DFT results

When a Sb substitutional on Ge (site 2 of 2) in tetragonal Ba1 Ca1 Ge2 Rh2 (space group P4mm) (1 in every 8 substituted) is calculated with r2SCAN, the unit-cell parameter a is 4.179 angstrom, the lattice parameter c is 8.555 angstrom, the average distance from the impurity site to the 4 nearest atoms is 2.622 angstrom and the relative change in mean atomic volume is 1.284 %.